Computed values

| formula | symmetry | system | functional | result | experimental value |
|---|---|---|---|---|---|
| hexagonal gadolinium chloride | - | (0001) surface plane, slab thickness = 8.1 Å | revPBE | magnetic moment per atom 1.75 μB per atom | - |
| Al2TeSe | - | As substituting for Te (site 3 of 3) in a sheet, 16.7% As | HSE03 | electron affinity χ 5.04 eV | - |
| wurtzite ZnO | P63mc | (10-10) surface, 5.6 Å film | HSE06@PBE | calculated band gap 3.00 eV | bulk ZnO (P63mc): band gap = 3.3 eV (298 K) |
| rhombohedral Cu3 Se3 Ta1 Te1 | R3m | - | GGA-PBEsol | directional harmonic mean hole mass ⟨1/mh*⟩⁻¹ 0.487 m_0; G_Hill 24.75 GPa; E_Hill 61.26 GPa; max. Γ phonon freq. (computed cell) 276.7 1/cm; ΔE_mix vs. P-43m Cu3TaTe4 and P-43m Cu3TaSe4 -0.585 meV per atom | - |